Calculated properties

clean monoclinic HfO$_{2}$(-111) slab, surface Hf atom (bonded to 6 O, and to Cl of the adsorbate; 0.8 Å below the adsorbate-free surface's top heavy atom; one of 4 alike) beside reacted NbCl5 (split into Cl4Nb (on Hf and O) and Cl (on Hf)), adsorption density 0.76 nm⁻² by r2SCAN ΔSCF on r2SCAN+rVV10 geometries (remark: its lab check passed, but had no case like this; its calibration, in a metal, may not carry over; other products may be lower; less sure for a transition metal in a compound) => Hf 4f7/2 BE (vs. E$_{vac}$ of the adsorbate-free surface, one-point calibration to experiment) 21.61 eV